Calculated properties

NiMgO₂ in P4/mmm, temperature: 300, grain: 20
functional: Boltzmann equation in PET-OMat, on a structure that the potential relaxed and DFT didn't
remark: without scattering by spins
average phonon thermal conductivity at 300 K from Boltzmann transport with an ML potential: 32.74 W m⁻¹ K⁻¹
BTE-calculated κ_latt in the direction of easiest heat flow at 300 K (ML interatomic potential): 33.97 W m⁻¹ K⁻¹
lattice thermal conductivity along the least conductive direction at 300 K (BTE, machine-learned potential): 30.26 W m⁻¹ K⁻¹
ratio of largest to smallest principal lattice thermal conductivity at 300 K from the phonon Boltzmann equation with a machine-learnt potential: 1.12
average lattice thermal conductivity without isotope scattering at 300 K from the Boltzmann transport equation with a machine-learned interatomic potential: 33.98 W m⁻¹ K⁻¹
κph(300 K) along a from Boltzmann transport with a machine-learned force field: 33.97 W m⁻¹ K⁻¹

SiPO3N in P1
functional: G0W0@r²SCAN
theoretical spin-orbit-corrected G0W0 minimum direct gap: 8.58 eV
theoretical direct QP gap minus fundamental QP gap (G_0W_0, SOC included): 0.00 eV

CsCoO2 in I-42d
functional: r²SCAN+U
magnetization M: 0.0 Bohr magnetons per atom

AgSr₃HBrF₃ in Pmmn
functional: r2SCAN
volume: 20 Å³ per atom